First-principles data

formula; system; theory; remark; standard deviation among sites neighboring voids of the formation energy of the defect with charge 0 [eV]; standard deviation among sites neighboring voids of the formation energy of the defect with charge -1 [eV]; standard deviation among sites neighboring voids of the formation energy of the defect with charge -2 [eV]
an interstitial O2 molecule in amorphous In-Ga-Zn oxide (In:Ga:Zn = 3:1:1); Fermi level at the conduction band minimum, against O2 gas; HISS; "a learned potential made the glass; not checked against measurements, and a related check on crystals missed; without dispersion"; 0.31; 0.37; 0.35